Simulation summary

When a Li-for-Mg substitution (LiMg) (site 1 of 2) in YMg6Ca (P4/mmm) (substituted fraction x = 1/24) is calculated with r2SCAN meta-GGA, the substitution energy is 0.23 eV.
When a Sn-for-In substitution (SnIn) (site 1 of 4) in Al3In4PAs6 (R3m) (substituted fraction x = 1/12) is calculated with rMS-RPBEl (remark: doubtful: it includes the strain energy of another functional's geometry), the substitution energy is 0.98 eV.
When a Zn-for-Au substitution (ZnAu) in AlAu2Hf (Fm-3m) (substituted fraction x = 1/16) is calculated with vdW-DF2 (remark: doubtful), the substitution energy is 0.89 eV.
When a Si-for-Ge substitution (SiGe) (8-fold site) in hafnium digermanide (C2/c) (substituted fraction x = 1/20) is calculated with r2SCAN meta-GGA, the substitution energy is -0.07 eV.
We ran BEEF-vdW on a Cd-for-Ga substitution (CdGa) (4-fold site) in ordered Mg0.5Zn0.5Ga2O4 (C2/m) (substituted fraction x = 1/8) (remark: doubtful: it includes the strain energy of another functional's geometry) and found that its substitution energy is 3.56 eV.
We ran r2SCAN meta-GGA on a Zr-for-Ta substitution (ZrTa) in ordered Ta0.5Nb0.5Mo (P4/mmm) (substituted fraction x = 1/8) and found that its substitution energy is 0.66 eV.
When Ti substituting for Ta (site 3 of 3) in Ta5NbN3 (R3) (1 in 20) is calculated with r2SCAN meta-GGA, the substitution energy is -1.14 eV.
When a Cu-for-Cd substitution (CuCd) in ordered Cd0.25Hg0.25Zn0.5S (Pm) (substituted fraction x = 1/4) is calculated with r²SCAN+rVV10 (remark: doubtful: it includes the strain energy of another functional's geometry), the substitution energy is 1.29 eV.
When an As-for-Si substitution (AsSi) (5-fold site) in FeLaSi2 (Cmcm) (substituted fraction x = 1/16) is calculated with DFT (PBEsol), the substitution energy is -0.07 eV.
We ran r²SCAN+rVV10 on a Ga-for-Zn substitution (GaZn) (site 1 of 2) in ordered Mg0.25Hg0.25Zn0.5Te (I-4) (substituted fraction x = 1/8) (remark: doubtful) and found that its substitution energy is 0.99 eV.
When a Zr-for-Ti substitution (ZrTi) (site 2 of 4) in Al6CuTi7 (P2/m) (substituted fraction x = 1/14) is calculated with r2SCAN meta-GGA, the substitution energy is 0.13 eV.
We ran HSE06 hybrid DFT on Se substituting for O in Zn2BiSbO6 (R-3) (1 in 18) and found that its substitution energy is 2.33 eV.
We ran PET-OMat-S+D3(BJ) (machine-learned potential) on a B-for-C substitution (BC) in BaCF (C2/m) (substituted fraction x = 1/8) and found that its substitution energy is 2.28 eV.
We ran r²SCAN+rVV10+SOC on a Pb-for-Bi substitution (PbBi) in BiInCs2I6 (R-3) (substituted fraction x = 1/4) (remark: doubtful: it includes the strain energy of another functional's geometry) and found that its substitution energy is -0.87 eV.
We ran SCAN+rVV10 on a Co-for-Al substitution (CoAl) (site 2 of 2) in D022 niobium trialuminide (substituted fraction x = 1/27) (remark: doubtful: it includes the strain energy of another functional's geometry) and found that its substitution energy is 0.99 eV.
We ran mBEEF on a Be-for-Mg substitution (BeMg) in ordered Mg0.25Cd0.75S (P3m1) (substituted fraction x = 1/4) (remark: doubtful: it includes the strain energy of another functional's geometry) and found that its substitution energy is 1.78 eV.